DFT results

## BaBiSe3 (C2/m)
TASK results
m_e*: 0.19 mₑ

## FeNiAl2 (P4/mmm)
TPSS results
average DOS within approximately ±0.2 eV of the Fermi level: 0.514 states/eV per atom
Fermi velocity averaged over the Fermi surface: 3.250 10⁵ m/s

## GeSb2S2Te2 (R3m), +3.6% shear strain between [11-20] and [0001]
r2SCAN+rVV10 results
lowest optical phonon frequency at Γ (imaginary shown as negative): 22.96 1/cm

## BaPtAlSn2 (Imm2), on the lattice of BaPtInSn2
r2SCAN+SOC results
average DOS within approximately ±0.2 eV of the Fermi level: 0.396 states/eV per atom

## ordered Mg0.75Zn0.25Te (R-3m, no. 166)
HSE results
formation energy per atom: -0.77 eV/atom

## lead cadmium tin sulfide (Pb3CdSnS5) (R3m, no. 160), [0001] axis strained by +1%, remaining dimensions unchanged
HSE results
remark: without LO-TO splitting
maximum zone-center phonon frequency (no LO-TO splitting): 245 1/cm

## tantalum indium carbide (Ta2InC) (R3m, no. 160), constrained to the Hf2InC lattice
GGA-PBEsol results
lowest optical phonon frequency at Γ (imaginary shown as negative): 57.66 1/cm

## ZrHfCN (I-4m2, no. 119)
MACE-MPA-0 (machine-learned potential) results
G_Hill: 187.6 GPa
Hill Young's modulus E_H: 460.0 GPa
second-order elastic constant C11: 568.7 GPa
second-order elastic constant C12: 142.0 GPa
second-order elastic constant C13: 137.1 GPa
second-order elastic constant C33: 546.9 GPa